According to DFT (r2SCAN), the (102) surface of La2MoO6 (space group I-42m) (ending in O (out of LaO) over La (out of LaO) and O) has a surface formation energy of 0.62 J/m2.

At the r²SCAN with HSE06 band edges level, Ge vacancy in Be2Ge2As3P (space group C2) (in the growth that favours it most) (remark: further charges may be stable) shows a defect formation energy E^f for a mid-gap Fermi level of 1.97 eV.